{"formula": "IrMg6", "sg": "Cmcm", "xc": "DFT-r2SCAN", "Ir 5d PDOS at E_F (states/eV/Ir atom)": 0.47}
{"formula": "ordered Rb0.5Na0.5BCl4", "sg": "R-3m", "xc": "r²SCAN+rVV10", "m_e* [m0]": 0.85}
{"formula": "Sb7O5F11", "sg": "C2", "xc": "DFT-r2SCAN", "energy above the ground-state hull [meV per atom]": 24, "cohesive energy per atom [eV/atom]": 3.91, "D_calc [g/cm^3]": 5.16, "E_form (SOC) [eV/atom]": -2.080}
{"formula": "UInRbCl6", "sg": "P-31c", "xc": "r²SCAN+U", "magnetic polarization J [T]": 0.070}
{"formula": "RuScBiO6", "sg": "P-31c", "xc": "DFT-r2SCAN", "T_Curie [K]": 190, "mean-field ordering temperature [K]": 221, "Weiss constant θ [K]": 221, "magnon band width [meV]": 76}
{"formula": "C20H12Cl4N2", "sg": "P21/c", "xc": "r²SCAN+rVV10", "carbon 2p occupation number per atom": 2.7, "centre of gravity of the occupied C 2p states with respect to the top of the valence band [eV]": -5.36, "hydrogen 1s occupation number per atom": 0.7, "centre of gravity of the occupied H 1s states with respect to the top of the valence band [eV]": -6.31, "nitrogen 2p occupation number per atom": 3.4, "centre of gravity of the occupied N 2p states with respect to the top of the valence band [eV]": -3.77}
{"formula": "Nb7BaO9", "sg": "P4/mmm", "xc": "DFT-r2SCAN", "interband imaginary permittivity ε″ at 0.5 eV": 8.4, "interband imaginary permittivity ε″ at 0.75 eV": 18, "interband imaginary permittivity ε″ at 1 eV": 22, "interband imaginary permittivity ε″ at 1.25 eV": 20, "interband imaginary permittivity ε″ at 1.5 eV": 17, "interband imaginary permittivity ε″ at 2 eV": 15}
{"formula": "MgAsSe3", "sg": "R-3", "xc": "r²SCAN+rVV10", "bulk modulus [GPa]": 28}
{"formula": "Pd6La5", "sg": "Cmmm", "xc": "DFT-r2SCAN", "shear modulus G [GPa]": 17.3, "Young's modulus E [GPa]": 48.1, "Poisson ratio": 0.39, "D_calc [g/cm^3]": 8.08, "bulk modulus of elasticity [GPa]": 72.8, "universal elastic anisotropy index": 0.46}
{"formula": "RhNb8Ti2", "sg": "C2/m", "xc": "DFT-r2SCAN", "V_zz at the Ti nucleus [×10²¹ V/m²]": -1.44, "(V_xx − V_yy)/V_zz at the Ti site": 0.78, "modulus of the titanium nuclear quadrupole coupling e²Qq/h [MHz]": 8.61, "highest nuclear quadrupole resonance frequency of titanium [MHz]": 1.72, "V_zz at the Rh nucleus [×10²¹ V/m²]": -1.44, "(V_xx − V_yy)/V_zz at the Rh site": 0.75}
{"formula": "TaHf2C3", "sg": "Pnma", "xc": "DFT-r2SCAN", "volume per atom [A^3/atom]": 11.9}
{"formula": "Sc5PtAg4", "sg": "P4/mmm", "xc": "DFT-r2SCAN", "reflectivity for light of wavelength 450 nm [%]": 33, "reflectivity for light of wavelength 550 nm [%]": 34, "reflectivity for light of wavelength 633 nm [%]": 47, "reflectivity for light of wavelength 650 nm [%]": 50}
{"formula": "AlHf4C2Te", "sg": "P-6m2", "xc": "DFT-r2SCAN", "elastic constant C11 [GPa]": 282, "elastic constant C12 [GPa]": 67.3, "elastic constant C13 [GPa]": 81.3, "elastic constant C33 [GPa]": 279, "elastic constant C44 [GPa]": 114}
{"formula": "ScGdBr6", "sg": "C2", "xc": "r²SCAN+rVV10", "net spin moment [Bohr magnetons per atom]": 0.88}
{"formula": "Pd3RhGe4", "sg": "Pm", "xc": "DFT-r2SCAN", "germanium 4p occupation number per atom": 2.6, "germanium 4p band centre (filled states only, Fermi level at zero) [eV]": -3.90}
{"formula": "K3PrTm2Se6", "sg": "C2/m", "xc": "r²SCAN+rVV10", "Tm–Se nearest-neighbor distance [Å]": 2.85, "Pr–Se nearest-neighbor distance [Å]": 2.97, "K–Se nearest-neighbor distance [Å]": 3.21}